{"formula": "SiO2/Si(110)", "case": "Si atom (bonded to 1 O at 1.64 Å and 3 Si at 2.34 to 2.38 Å; 3.2 Å from the defect's centre; 1.0 Å into the Si from the interface) at interstitial H (charge +1; 1.7 Å into the Si from the interface) in a stack", "xc": "PBEsol ΔSCF on HSE06 geometries", "remark": "atoms' shifts narrowly missed their lab check; one small model of the interface; the frozen core made Si's shifts 12% too large in test molecules", "ΔBE(Si 2p) vs. the interior mean of defect-free Si [eV]": 1.27, "initial-state contribution to the Si 2p core-level shift relative to the mean line position inside the defect-free Si [eV]": 0.94, "final-state relaxation part of the Si 2p chemical shift vs. the average line inside defect-free silicon [eV]": 0.33}